DFT results

Calculations on monoclinic La5Sn4 (space group C2/m) with r2SCAN meta-GGA yield an average distance from the Sn site to its first coordination shell of 3.082 Å.

With r2SCAN meta-GGA, we obtain for Ir4In3Sn3 (space group P2/m) an average distance from the Sn site to its first coordination shell of 2.940 Å.